the gas-phase dissociation SbH2(NiPr2)⁻ → SbH2⁻ + NiPr2 / ωB97M-V//ωB97X-D3(BJ) (remark: not checked against measurements; the ion is at best metastable) / dissociation energy (T = 0 K) 0.39 eV